Calculated properties

| crystal | symmetry | theory | remark | enthalpy of formation [eV per atom] | measured |
|---|---|---|---|---|---|
| GaB<sub>2</sub>N<sub>3</sub> | No. 63 | PET-MAD-S 1.6 (machine-learned potential) | doubtful: it includes the strain energy of another functional's geometry | -0.8 | - |
| tetragonal Co3 Ge1 Tm1 | P4/nmm | DFT (PBE) | - | -0.3 | - |
| TiPd<sub>6</sub>Ge<sub>3</sub>Si<sub>3</sub> | No. 156 | DFT (PBE) | not the ground state | -0.3 | - |
| Ta<sub>6</sub>Cr<sub>3</sub>Fe<sub>3</sub>C<sub>2</sub> | No. 44 | DFT (PBE) | - | -0.3 | - |
| Hf<sub>3</sub>SnO<sub>8</sub> | No. 25 | SevenNet-0 (machine-learned potential) | - | -3.0 | - |
| SnGeSiO<sub>6</sub> | No. 3 | DFT (PBEsol) | - | -1.9 | - |
| Ta<sub>5</sub>NbC<sub>3</sub>N<sub>3</sub> | No. 44 | PET-OMat-S (machine-learned potential) | - | -0.7 | - |
| TaW<sub>2</sub>O<sub>8</sub> | No. 38 | DFT (PBEsol) | - | -2.4 | - |
| MgHg<sub>2</sub>S<sub>3</sub> | No. 156 | DFT-LDA | - | -0.7 | - |
| HgCdSTe | P-4m2 | MACE-MPA-0 (machine-learned potential) | - | -0.3 | - |
| Si<sub>3</sub>C<sub>2</sub>Ge | No. 156 | MACE-MPA-0 (machine-learned potential) | - | 0.0 | - |
| ZrTaC<sub>2</sub> | No. 227 | DFT (PBE) | - | -0.8 | - |
| NaCo4Sb12 | Im-3 | DFT (PBE) | - | -0.2 | - |
| TlAlCO | No. 186 | DFT (PBE) | - | -0.1 | - |
| TiVSi<sub>2</sub> | No. 166 | DFT (PBEsol) | - | -0.3 | - |
| WC-type NbN | P-6m2 | DFT (PBEsol) | - | -1.4 | NbN (hexagonal): formation enthalpy -56.8 kcal/mol |